Simulation summary

Formula & Symmetry & Functional & Bulk modulus [GPa] \\
\hline
Cs2PbSnCl6 & Fm-3m & PET-MAD-S 1.6 (machine-learned potential) & 24 \\
tetragonal ThGaSi & I-4m2, tetragonal & MACE-MPA-0 (machine-learned potential) & 107 \\
Zr2NbC2N & P-3m1 & GGA-PBEsol & 271 \\
tetragonal NbWC$_2$ & P4/mmm, tetragonal & PET-MAD-S 1.6 (machine-learned potential) & 292 \\